At the HISS level, the (100) surface of Nb2Rh5Pt5 [C2/m] (5.2 Å film) shows a D(E) averaged from about 0.2 eV below to about 0.2 eV above EF of 0.582 states/eV per atom. According to r2SCAN+SOC, a BaPdZn2(11-20) slab [R3m] (t_film = 6.6 Å) has a D(E) averaged from about 0.2 eV below to about 0.2 eV above EF of 0.538 states/eV per atom. According to LDA, the (001) surface of V [Pm-3n] (8.9 Å film) has a D(E) averaged from about 0.2 eV below to about 0.2 eV above EF of 1.586 states/eV per atom. According to r2SCAN+rVV10, ClCuI [C2/m] has a D(E) averaged from about 0.2 eV below to about 0.2 eV above EF of 0.479 states/eV per atom.